Task: estimate the r2SCAN+rVV10 result for rhombohedral CsTl₂InCl₆ (space group R3̄, No. 148).
Answer: hole mass (in the ab plane) 1.6 m_e and hole mass (along c) 4.4 m_e

Q: What does r2SCAN+rVV10 give for triclinic NH₄Te₂·NH₃ (space group P1, No. 1)?
A: The electrons per atom (filled shells, Te 5p) is 4.3 and the band centre from the Fermi level (filled shells, Te 5p) is -2.16 eV.

Q: What does HSE give for tetragonal Y₂RuPtC (space group P4/mmm, No. 123)?
A: The theoretical band gap is 0.0 eV.

Q: What does r²SCAN give for tetragonal NiIr₈ (space group I4/mmm, No. 139)?
A: The colour CIELAB (L*) is 90, the colour CIELAB (a*) is -1, the colour CIELAB (b*) is 2 and the colour CIELAB (C*) is 2.

Task: estimate the r²SCAN result for tetragonal Mn₆NiPt (space group P4/mmm, No. 123).
Answer: unscreened plasma energy of free electrons 4.10 eV, least unscreened plasma energy over polarisations 3.65 eV, lowest plasmon 11.56 eV, sunlight absorbed by an opaque piece 46 %, daylight through a 10 nm film 20 % and width of hyperbolic range 0.00 eV

Task: estimate the r2SCAN+U result for rhombohedral HgNiO₂ (space group R3̄m, No. 166).
Answer: energy above hull 12 meV/atom, density 9.34 g/cm³ and formation energy with spin-orbit coupling -0.857 eV/atom

Q: What does r²SCAN give for rhombohedral Sr₄InGa₂ (space group R3̄m, No. 166)?
A: The states at the Fermi level per eV per atom of its element (Sr 4d) is 0.32, the states at the Fermi level per eV per atom of its element (In 5s) is 0.049, the states at the Fermi level per eV per atom of its element (In 5p) is 0.098, the states at the Fermi level per eV per atom of its element (Ga 4s) is 0.010 and the states at the Fermi level per eV per atom of its element (Ga 4p) is 0.81.

Task: estimate the r2SCAN shifted to the HSE06 gap result for K2Ba2NpO6 (space group C2/m).
Answer: onset of direct absorption at 1 per μm 5.18 eV, theoretical onset above band gap 1.02 eV, onset of direct absorption at 10 per μm 5.25 eV, direct absorption at 589 nm 0.00 per μm and efficiency of an ideal solar cell 0.5 μm thick by direct absorption 0.0 %

Q: What does r²SCAN give for LaRh2Al3 (space group P6/mmm)?
A: The electrons per atom (filled shells, La 5d) is 2.2, the band centre from the Fermi level (filled shells, La 5d) is -2.24 eV, the electrons per atom (filled shells, La 4f) is 0.2, the band centre from the Fermi level (filled shells, La 4f) is -2.05 eV, the electrons per atom (filled shells, Rh 4d) is 8.4 and the band centre from the Fermi level (filled shells, Rh 4d) is -2.64 eV.

Q: What does r2SCAN+rVV10 give for tetragonal Ba₂Ag₄Sb₃As (space group P4̄m2, No. 115)?
A: The elastic constant (C11) is 84.7 GPa, the elastic constant (C12) is 42.2 GPa, the elastic constant (C13) is 55.1 GPa, the elastic constant (C33) is 79.7 GPa, the elastic constant (C44) is 25.9 GPa and the elastic constant (C66) is 19.8 GPa.

Task: estimate the r²SCAN result for tetragonal GdFe₂B₂ (space group I4/mmm, No. 139).
Answer: formation energy -0.3 eV/atom

Q: What does r2SCAN+rVV10 give for monoclinic La₄IrNSe₂ (space group P2/m, No. 10)?
A: The states at the Fermi level per eV per atom of its element (La 5d) is 0.78, the states at the Fermi level per eV per atom of its element (La 4f) is 0.072, the states at the Fermi level per eV per atom of its element (Ir 5d) is 0.14, the states at the Fermi level per eV per atom of its element (N 2p) is 0.066 and the states at the Fermi level per eV per atom of its element (Se 4p) is 0.069.

Q: What does r²SCAN give for orthorhombic ScCoZn (space group Pnma, No. 62)?
A: The states at the Fermi level is 0.53 per eV per atom.

Task: estimate the r²SCAN result for CaZn2As2 (space group P-3m1).
Answer: bulk modulus 65 GPa

Task: estimate the r2SCAN+rVV10 result for monoclinic Cs₂PuI₄Br₂ (space group C2/m, No. 12).
Answer: formation energy -1.6 eV/atom

Task: estimate the r2SCAN+rVV10 shifted to the HSE06 gap result for monoclinic KLiNpBr₅ (space group C2/c, No. 15).
Answer: refractive index at long wavelengths 1.72, electronic permittivity 2.95, refractive index at 589 nm 1.75, birefringence at long wavelengths 0.023, birefringence at 589 nm 0.026 and Abbe number 34

Q: What does r²SCAN give for orthorhombic YPd₄P₂ (space group Cmmm, No. 65)?
A: The mean Bader charge (Y) is 1.85 e, the mean Bader charge (Pd) is -0.28 e and the mean Bader charge (P) is -0.36 e.

Task: estimate the r2SCAN+U result for orthorhombic BaYCo₄O₇ (space group Cmc2₁, No. 36).
Answer: field gradient Vzz (Ba) -12.4 ×10²¹ V/m², field gradient's asymmetry (Ba) 0.59, quadrupole coupling size (Ba) 71.0 MHz, highest NQR line (Ba) 37.5 MHz, field gradient Vzz (Y) 1.86 ×10²¹ V/m² and field gradient's asymmetry (Y) 0.14

Q: What does r2SCAN+U shifted to the HSE06 gap give for Mg2FeTaO6 (space group P21/m)?
A: The onset of direct absorption at 1 per μm is 3.88 eV, the theoretical onset above band gap is 0.20 eV, the onset of direct absorption at 10 per μm is 3.95 eV, the direct absorption at 589 nm is 0.00 per μm and the efficiency of an ideal solar cell 0.5 μm thick by direct absorption is 0.2 %.

Task: estimate the r2SCAN shifted to the HSE06 gap+SOC result for tetragonal Bi₂WO₆ (space group P4₂/mnm, No. 136).
Answer: refractive index at long wavelengths 2.70, electronic permittivity 7.28, refractive index at 589 nm 3.07, birefringence at long wavelengths 0.372, birefringence at 589 nm 0.587 and onset of direct absorption at 1 per μm 2.38 eV

Task: estimate the r2SCAN+rVV10 result for K2SrAsS4 (space group P1).
Answer: volume 28 Å³/atom

Q: What does r²SCAN give for orthorhombic CuAsSe (space group Pnma, No. 62)?
A: The mean Bader charge (Cu) is 0.38 e, the mean Bader charge (As) is 0.14 e and the mean Bader charge (Se) is -0.52 e.

Q: What does r²SCAN give for tetragonal LaMgGeSi (space group I4₁/amd, No. 141)?
A: The elastic constant (C11) is 135 GPa, the elastic constant (C12) is 38.4 GPa, the elastic constant (C13) is 34.0 GPa, the elastic constant (C33) is 170 GPa, the elastic constant (C44) is 52.9 GPa and the elastic constant (C66) is 60.5 GPa.

Q: What does r2SCAN+U give for rhombohedral Na₄ZnCr₃O₈ (space group R3̄m, No. 166)?
A: The states at the Fermi level is 0.34 per eV per atom.

Q: What does r²SCAN give for tetragonal ZrInGa₂ (space group P4/mmm, No. 123) (remark: elastically unstable)?
A: The density is 7.59 g/cm³.

Q: What does r²SCAN give for CaAu4ZnIn2 (space group R-3m)?
A: The theoretical band gap with spin-orbit coupling is 0.00 eV.

Q: What does r²SCAN give for hexagonal Mo₂N (space group P6₃/mmc, No. 194)?
A: The electrons per atom (filled shells, Mo 4d) is 4.8, the band centre from the Fermi level (filled shells, Mo 4d) is -2.87 eV, the electrons per atom (filled shells, N 2p) is 4.0 and the band centre from the Fermi level (filled shells, N 2p) is -5.69 eV.

Q: What does r2SCAN+rVV10 give for C12H13Br2OP (space group Cc)?
A: The mean Bader basin volume (C) is 10.9 Å³, the mean Bader basin volume (H) is 6.4 Å³, the mean Bader basin volume (P) is 5.4 Å³, the mean Bader basin volume (O) is 19.0 Å³ and the mean Bader basin volume (Br) is 37.1 Å³.

Task: estimate the r²SCAN result for tetragonal La₂Pt₄AgP₃ (space group P4̄m2, No. 115).
Answer: nearest neighbours (Pt–P) 2.30 Å, nearest neighbours (Pt–Ag) 2.63 Å and nearest neighbours (La–Pt) 3.21 Å

Task: estimate the HSE result for orthorhombic Ag₂CoF₅ (space group Pbam, No. 55).
Answer: theoretical band gap 0.0 eV

Q: What does r2SCAN+U give for rhombohedral LiTl₂V₃F₁₂ (space group R3̄m, No. 166)?
A: The magnetisation is 0.26 T.

Task: estimate the r²SCAN result for monoclinic Sc₄FeSb (space group C2/c, No. 15).
Answer: shear modulus 27.7 GPa, Young's modulus 72.6 GPa, Poisson ratio 0.31, density 4.50 g/cm³, hydrostatic bulk modulus 63.6 GPa and universal anisotropy index 1.7